Crystal	Space group	Case	Method	Remark	Result
Ta$_{5}$N$_{6}$	#193	H$_{i}$ defect, under 1 bar of H2, if no compound forms	RPBE on rescaled r2SCAN geometries	not checked against measurements; the real crystal is probably full of vacancies, unlike this ideal one	common logarithm of the equilibrium H-to-host atom ratio in solid solution at 100 °C -17.4; common logarithm of the equilibrium H-to-host atom ratio in solid solution at 400 °C -11.4; common logarithm of the equilibrium H-to-host atom ratio in solid solution at 800 °C -8.6
atomic Si adsorbed on Co/Si-terminated CoSi2(110)	-	-	RPBE//rev-vdW-DF2	the same calculation in rev-vdW-DF2 missed its lab check	formation energy w.r.t. SiH$_{4}$(g) + H$_{2}$(g) -0.07 eV